DFT-PBEsol gives ordered In0.8Al0.2P0.2As0.8 (Imm2, #44) a formation energy from the elements of -0.2 eV/atom.
DFT-r2SCAN predicts that Al2N4ScY (C2/m, #12) has a formation energy from the elements of -1.6 eV/atom.